bare a-HfO₂ modified by 2:1 F-for-O replacement (2.5/nm²), recoil ejection of HfF from the surface, Hf at z_top − 2.83 Å (z_top = highest atom), HfF kicked as one unit along the outward normal with its shared ligands, bonded to the surface via 3 Hf-O, 3 Hf-F and 1 F-Hf, A = 1.19 nm², T = 0 K
functional: r²SCAN molecular dynamics
remark: not checked against measurements; may be off, as the trajectory didn't conserve energy well; a learned potential made the glass
estimated asymptotic outward kinetic energy of HfF₄ for an initial recoil energy of 17.96 eV: 0.66 eV